Computed values

Calculations on orthorhombic BeB₂O₄ (Cmc2₁) with r2SCAN meta-GGA yield a ΔHf of -2.60 eV atom⁻¹.
Calculations on monoclinic Si₈B₁₂P (C2/m) (treated as non-magnetic) with r2SCAN meta-GGA yield a ΔHf of -0.02 eV atom⁻¹.
Calculations on tetragonal AlMn (P4₂/mmc) with r2SCAN meta-GGA yield a ΔHf of -0.27 eV atom⁻¹. When AlMn (phase not stated) is measured, the formation enthalpy is -43.4 kJ/mol.
With r²SCAN+rVV10, we obtain for orthorhombic ZrFe₂S₇ (Amm2) a ΔHf of -0.69 eV atom⁻¹.